Calculated properties

compound  case  functional  remark  adsorption energy E_ads of the reactant (negative = exothermic) [eV]  final-state energy with the by-product desorbed, referenced to the isolated reactants [eV]  E(adsorbed products before desorption) − E(separated reactants) [eV]  desorption energy E_des of the gaseous product [eV]
α-cristobalite SiO₂(101) with a single-silanol density of 4.9 nm⁻²  reaction O-SiH3* + MeOH → O-SiH2(OMe)* + H2 (co-reactant's ligand exchange; following O-H* + SiH3(NiPr2) → O-SiH3* + HNiPr2; the grafted Si is bonded to one O of the surface), 1.63 nm² surface cell  r2SCAN+rVV10  not checked against measurements  -0.81  -1.33  -1.38  0.06